{"compound": "hydroxylated monoclinic HfO₂ (1̄11) facet with 2.3 terminal OH and 2.3 μ-OH groups per nm²", "system": "surface Hf atom (bonded to 6 O, and to O of the adsorbate; 2.0 Å below the adsorbate-free surface's top heavy atom) beside the adsorbed product of the step O-HfI3* + H2O → O-HfI2(OH)* + HI (earlier: HfI4 binds at O-H and loses I as HI), θ = 0.76 nm⁻²", "method": "HSE06 ΔSCF on r²SCAN+rVV10 geometries", "remark": "its lab check passed, but had no case like this; the product may have lower forms; less sure for a transition metal in a compound", "Hf 4f7/2 CLS relative to the substrate component [eV]": 0.10}
{"compound": "InGaZnO₄ in the amorphous state", "system": "O atom (bonded to 2 In and 2 Zn; 3.78 Å from the defect) at an O vacancy holding one H (charge +1; as H on metal; the missing O was bonded to 1 In, 1 Ga and 1 Zn; nearest metals Ga at 2.0 Å, In at 2.3 Å, Zn at 2.5 Å, Ga at 2.8 Å and Ga at 3.2 Å)", "method": "DFT-r2SCAN", "remark": "such values missed their lab check; a learned potential made the glass", "¹⁷O quadrupolar coupling constant C_Q [MHz]": -1.84, "electric field gradient asymmetry parameter": 0.78}
{"compound": "5-layer stack of WS2 in AbA CaC AcA CaC AcA stacking", "system": "site order: bottom to top, uppercase = anion", "method": "rev-vdW-DF2", "remark": "not checked against measurements", "valence-band maximum (VBM) vs. vacuum above the slab [eV]": -5.366, "CBM energy referenced to the top-surface vacuum level [eV]": -4.307}
{"compound": "SiH* + * → H* + Si* on Ni(111), with * a surface site", "method": "r²SCAN+rVV10//rev-vdW-DF2", "remark": "the same calculation in rev-vdW-DF2 missed its lab check; the saddle is mainly another motion than the bond's breaking", "forward barrier E_a,fwd, referenced to the adsorbed reactant [eV]": 0.59}
{"compound": "dissociative electron attachment to gas-phase AlH₃(THF) yielding H and AlH₂(THF)⁻ as a loosely bound ion–neutral complex", "system": "thf: tetrahydrofuran", "method": "PBE0-D3(BJ)//ωB97X-D3(BJ)", "remark": "not checked against measurements", "0 K thermochemical threshold energy [eV]": 3.14}
{"compound": "monoclinic ZrO₂ (P21/c) alloyed with Y and Ta at 3.12% and 3.12% of the metal sites, respectively", "system": "zero stress, one Zr₃₀YTaO₆₄ special quasirandom structure (SQS)", "method": "HSE06 on r²SCAN+rVV10 geometries", "remark": "not checked against measurements", "relative energy with respect to the ferroelectric Pca2_1 phase [meV per formula unit]": -58.6}
{"compound": "the gas-phase protolysis WCl5 + (CH3)3CNH2 → W((CH3)3CNH)Cl4 + HCl", "method": "PBE0-D3(BJ)//ωB97X-D3(BJ)", "remark": "the same calculation in ωB97M-V missed its lab check on transition metals' reaction enthalpies; strong spin-orbit coupling is left out", "enthalpy change of the reaction at 298 K [kJ/mol]": -30.9}
{"compound": "tetragonal (P42/nmc) ZrO2 with Al on 3.12% of the cation sites and F on 1.56% of the anion sites", "system": "stress-free, one quasi-random Zr31AlO63F cell", "method": "DFT-r2SCAN", "remark": "not checked against measurements", "⟨ε_∞⟩": 4.99}
{"compound": "LiNbO3-type TaLiO₃", "system": "Ru_Ta, under the most favourable growth conditions for the dopant, Δμ_Ru = -1.39 eV and Δμ_Ta = -8.51 eV relative to the elemental phases", "method": "r²SCAN with HSE06 band edges", "remark": "not checked against measurements", "formation energy E_f of the defect with charge +3 for a Fermi level at the top of the valence band [eV]": -3.57, "formation energy E_f of the defect with charge +2 for a Fermi level at the top of the valence band [eV]": -2.34, "formation energy E_f of the defect with charge +1 for a Fermi level at the top of the valence band [eV]": -0.99, "formation energy E_f of the defect with charge 0 for a Fermi level at the top of the valence band [eV]": 0.59, "formation energy E_f of the defect with charge -1 for a Fermi level at the top of the valence band [eV]": 3.69, "formation energy E_f of the defect with charge -2 for a Fermi level at the top of the valence band [eV]": 7.32}
{"compound": "rutile-phase TiO₂", "system": "(111) film coherently strained to WO₂, space group C2/c", "method": "r²SCAN+rVV10", "remark": "not checked against measurements", "average length of the bonds to titanium [Å]": 1.937, "minimum first-shell bond length R_min of Ti [Å]": 1.822, "CN_eff(Ti)": 5.3, "maximum deviation of titanium from its ideal crystallographic position [Å]": 0.27, "maximum deviation of oxygen from its ideal crystallographic position [Å]": 0.07}
{"compound": "gas-phase ion-pair dissociation e⁻ + GeH₃I → GeH₃⁺ + I⁻ + e⁻", "method": "ωB97M-V//ωB97X-D3(BJ)", "remark": "not checked against measurements", "0 K thermochemical threshold energy [eV]": 7.72}
{"compound": "LuPdGa intermetallic", "space_group": "Pnma", "system": "r2SCAN-relaxed structure, b < a < c", "method": "LAK", "average Fermi velocity [×10⁵ m/s]": 5.59}
{"compound": "removal of one oxygen atom from an isolated IrO₂Cl molecule to leave IrOCl", "method": "B2GP-PLYP-D3(BJ)//ωB97X-D3(BJ)", "remark": "not checked against measurements", "BDE at 0 K [eV]": 5.06}
{"compound": "amorphous In-Ga-Zn-O (In:Ga:Zn = 4:1:1)", "system": "O atom (bonded to 4 In at 2.07 to 2.20 Å), defect-free quenched configuration #1", "method": "r²SCAN with semicore states", "remark": "such values missed their lab check; a learned potential made the glass; the sign means little, as η is near 1", "¹⁷O quadrupolar coupling constant C_Q [MHz]": -0.99}
{"compound": "lone Co atom on free-standing graphene with a divacancy edge-decorated by one H per rim atom (4 rim atoms)", "method": "r²SCAN+rVV10", "remark": "not checked against measurements; assumes that the spin changes freely", "cross-layer diffusion barrier from the global-minimum site [eV]": 1.26}
{"compound": "gas-phase dissociation SeHEt → SeH + C2H5", "method": "PBE0-D3(BJ)//ωB97X-D3(BJ)", "remark": "not checked against measurements", "BDE at 0 K [eV]": 2.58}